First-principles data

| compound | system | functional | remark | 0 K thermochemical limit for the reaction [eV] |
|---|---|---|---|---|
| gas-phase dissociative electron attachment e⁻ + nacnac → CH3NC(CH3)CHC(CH3)NCH2⁻ + H | parent molecule: the neutral radical of the N,N'-dimethyl-2,4-pentanediiminato ligand | r2SCAN-D4//ωB97X-D3(BJ) | not checked against measurements | 1.49 |